First-principles data

[r²SCAN+rVV10] Sr₂PI (space group R3̄m): net magnetic moment μ = 0.00 Bohr magnetons per atom